Simulation summary

Q: What does r²SCAN give for substitutional Ni on the Pt site (site 3 of 3) in tetragonal Pt5Au (P4/mmm) (site fraction 1/20)?
A: The lattice constant a is 2.796 Å, the lattice constant c is 11.90 Å, the mean distance from the doped site to its 12 nearest neighbours is 2.743 Å and the change in volume per atom is -0.919 %.

Task: estimate the r²SCAN result for substitutional N on the O site (site 8 of 8) in monoclinic MgCd3Zn4O8 (Pm) (site fraction 1/16).
Answer: net spin moment of the cell 1 μB and largest spin moment on one atom 0.607 μB

Task: estimate the PBEsol result for the (11-20) surface plane of rhombohedral Zr3C (R-3m) (d_slab = 9.7 Å).
Answer: density of states within about 0.2 eV of the Fermi level 1.149 states/eV per atom

Task: estimate the HSE06 result for the (110) surface plane of orthorhombic In6AsSb5 (Amm2) (d_slab = 8.4 Å).
Answer: calculated band gap 0.00 eV

Task: estimate the r2SCAN+rVV10 result for the (010) surface plane of monoclinic Mg2AgInSe4 (Cm) (d_slab = 6.4 Å).
Answer: surface energy 0.55 J/m2

Task: estimate the PBEsol+U+SOC result for the (100) surface plane of orthorhombic GdTiO3 (Pnma) (d_slab = 5.6 Å) (remark: doubtful: so small a gap may close between the k-points).
Answer: calculated band gap 0.05 eV

Task: estimate the r2SCAN+SOC result for the (110) surface of cubic Rb3Bi (Fm-3m) (6.3 Å film).
Answer: density of states within about 0.2 eV of the Fermi level 0.504 states/eV per atom

Task: estimate the vdW-DF2 result for substitutional Ag on the Zn site in tetragonal BaCaZn (P4/nmm) (site fraction 1/8).
Answer: density of states within about 0.4 eV of the Fermi level 1.049 states/eV per atom